formula  symmetry  system  functional  remark  surface formation energy [J m-2]
tetragonal La2Ni4AlSi3  #99  (103) surface plane, spin-unpolarized  DFT (r2SCAN)  -  1.29
trigonal GdZnGaGe2  #156  (10-11) surface plane  DFT (PBEsol)  -  0.69
tetragonal ZnIn2SnP4  #82  (001) surface plane  DFT (r2SCAN)  may be polar  1.03
tetragonal MgCdGe2P4  #82  (102) surface plane  DFT (r2SCAN)  -  0.80
orthorhombic GeTe2  #72  (110) surface plane  r2SCAN+rVV10  -  0.16
monoclinic CuGaTeS  #9  (010) surface plane  r2SCAN+rVV10  -  0.53
tetragonal Nb5Te4  #87  (210) surface plane  DFT (r2SCAN)  perhaps lowered by a distortion  0.40
Cd3Se2S  P3m1  (10-12) surface  r2SCAN+rVV10  -  0.61
cubic NaSbF6  #225  (210) surface plane  DFT (r2SCAN)  perhaps lowered by a distortion  0.18
Ni2O(SO4)  I41/amd  (001) surface  r2SCAN+U  -  0.88
hexagonal SrP  #189  (10-10) surface plane  r2SCAN+rVV10  -  1.09
orthorhombic KSn3As3  #62  (102) surface plane  r2SCAN+rVV10  -  0.49
CuTaF6  R-3  (2-1-16) surface  r2SCAN+rVV10  -  0.30
orthorhombic MnPd2  #62  (012) surface plane  DFT (r2SCAN)  -  1.70
A15 Ti3Pt  -  (210) surface plane  DFT (r2SCAN)  -  2.23
Hf2Co17  R-3m  (12-32) surface  DFT (r2SCAN)  -  2.48